Simulation summary

According to r2SCAN+D3(BJ)-ATM, tetragonal Zr3TiV4Ge4 [I4mm, No. 107] has an energy of formation of -0.73 eV/atom.
According to DFT-r2SCAN, Sc2N [P63mc] (+3.6% biaxial strain in the (11-20) plane) has a lattice constant a of 3.303 Å, a lattice constant c of 11.08 Å, a density of 3.381 g/cm³, a mean distance to the nearest neighbour of 2.220 Å, a shortest distance from N to its first shell of neighbours of 2.208 Å and a longest distance from N to its first shell of neighbours of 2.317 Å.
At the r2SCAN+D3(BJ) level, rhombohedral MgIn2HfO6 [R3, No. 146] shows a hole mass (harmonic mean over directions) of 2.605 m_e and a highest zone-centre vibration of the computed cell of 676.4 cm⁻¹.
At the MS0 level, triclinic SrCu2GeS3Se [P1, No. 1] shows an energy of formation of -0.78 eV/atom.
At the PET-OMat-S (machine-learned potential) level, trigonal MgHgZn2Te4 [P3m1, No. 156] ((0001)-plane biaxial strain: -2%) shows an energy relative to the unstrained cell of 6.310 meV/atom and a mean in-plane stress, positive in tension of -1.568 GPa.
At the DFT-r2SCAN level, rhombohedral Sc3In2Al2N7 [R-3m, No. 166] (remark: without LO-TO splitting) shows a top optical phonon of 714 cm-1.
At the DFT-PBEsol level, monoclinic HgIn2Te2Se2 [P2, No. 3] shows a bulk modulus of 31 GPa.
According to HISS, tetragonal Fr2MoOBr5 [I4mm, No. 107] (in the unit cell of Fr2MoOCl5) has a net moment of 0.11 μB/atom.